RhTeY (No. 216) was studied in PBEsol (remark: without LO-TO splitting), where its highest Γ-point phonon frequency equals 188 cm^-1.